Simulation summary

| Compound | Case | Method | Remark | Segregation energy from the film's middle (negative if favorable) [eV per La] |
|---|---|---|---|---|
| isolated slab with 6 metal-atom layers built from bulk P42/nmc Hf0.5Zr0.5O2 in the (101) orientation | indexed on a 3.6 × 3.6 × 5.2 Å cell, Hf and Zr in alternate planes, bare, doped with 2 La for Hf and 1 O vacancy per 45 Å² cell, dopants in the outermost cation layer | one-shot HSE06 on r²SCAN+rVV10 orbitals and geometries | the same calculation in r2SCAN+rVV10 missed its lab check; the doped film is only metastable; includes the doped film's leaving its phase with the dopants in the middle | -0.595 |
| a free-standing (-111) film of 6 cation layers cut from monoclinic (P21/c) HfO2 | bare, doped with 1 La for Hf and 1 F for O per 44 Å² cell, dopants in the second cation layer | r²SCAN+rVV10 | this method missed its lab check | -0.105 |